We ran r²SCAN on the Sb-for-Si substitution at an undercoordinated Si site (three Si–N back bonds, one dangling bond) near the interface in SiO2-capped Si3N4 (distance from interface 1 into the amorphous Si3N4: 2.0 Å) (remark: one site in one model; shallow levels aren't counted; the defect moves or rebonds away from this site) and found that its stable charge with the Fermi level at the VBM of amorphous Si3N4 is 0.00 e and its stable charge with the Fermi level at the CBM of amorphous Si3N4 is -2 e.